Computed values

Te2SO7 (Pmn21) / r²SCAN+rVV10 / elastic stiffness C11 115 GPa / elastic stiffness C12 54.3 GPa / elastic stiffness C13 27.6 GPa / elastic stiffness C22 97.4 GPa / elastic stiffness C23 26.2 GPa / elastic stiffness C33 41.2 GPa
Zn(IO3)2·2H2O (P-1) / r²SCAN+rVV10 / elastic stiffness C45 -2.6 GPa / elastic stiffness C46 -3.8 GPa / elastic stiffness C56 -4.7 GPa
C8H16Au2N8Pt (P-1) / r²SCAN+rVV10 / elastic stiffness C24 -3.3 GPa / elastic stiffness C25 0.2 GPa / elastic stiffness C26 -7.7 GPa / elastic stiffness C34 1.4 GPa / elastic stiffness C35 2.2 GPa / elastic stiffness C36 2.0 GPa
Sr2TaMoO6 (P21/c) / r²SCAN+U / elastic stiffness C44 77.6 GPa / elastic stiffness C55 74.5 GPa / elastic stiffness C66 106 GPa / elastic stiffness C15 2.0 GPa / elastic stiffness C25 4.3 GPa / elastic stiffness C35 -7.0 GPa
CrFeB (Fmmm) / r2SCAN / elastic stiffness C44 152 GPa / elastic stiffness C55 202 GPa / elastic stiffness C66 181 GPa
LaRhAs (P-6m2) / r2SCAN / elastic stiffness C11 176 GPa / elastic stiffness C12 133 GPa / elastic stiffness C13 66.0 GPa / elastic stiffness C33 133 GPa / elastic stiffness C44 31.3 GPa
VRuB (P-62m) / r2SCAN / elastic stiffness C11 516 GPa / elastic stiffness C12 199 GPa / elastic stiffness C13 187 GPa / elastic stiffness C33 481 GPa / elastic stiffness C44 198 GPa
LaZnC (C2/m) / r2SCAN / elastic stiffness C46 2.2 GPa
cesium tetradecahydrononaborate (P-1) / r2SCAN / elastic stiffness C45 -0.6 GPa / elastic stiffness C46 -0.8 GPa / elastic stiffness C56 -0.7 GPa
CaFeF5 (C2/c) / r²SCAN+U / elastic stiffness C46 -11.2 GPa
CaPt8P2 (C2/m) / r2SCAN / elastic stiffness C46 -3.5 GPa
Ba3NiSn2O9 (P-3m1) / r²SCAN+U / elastic stiffness C11 238 GPa / elastic stiffness C12 61.9 GPa / elastic stiffness C13 50.5 GPa / elastic stiffness C33 209 GPa / elastic stiffness C44 72.2 GPa / elastic stiffness C14 2.2 GPa
MnTaO4 (C2/m) / r²SCAN+U / elastic stiffness C11 223 GPa / elastic stiffness C12 145 GPa / elastic stiffness C13 94.3 GPa / elastic stiffness C22 347 GPa / elastic stiffness C23 80.6 GPa / elastic stiffness C33 400 GPa
Na2HPO4·H2O (P-1) / r2SCAN / elastic stiffness C11 67.1 GPa / elastic stiffness C12 30.0 GPa / elastic stiffness C13 30.7 GPa / elastic stiffness C22 85.2 GPa / elastic stiffness C23 23.5 GPa / elastic stiffness C33 86.2 GPa
Mn2(CO3)3 (P1) / r²SCAN+U / elastic stiffness C44 25.3 GPa / elastic stiffness C55 21.8 GPa / elastic stiffness C66 21.2 GPa / elastic stiffness C14 -8.2 GPa / elastic stiffness C15 -11.9 GPa / elastic stiffness C16 -5.1 GPa
Mg2CoTa2O8 (C2/c) / r²SCAN+U / elastic stiffness C46 3.4 GPa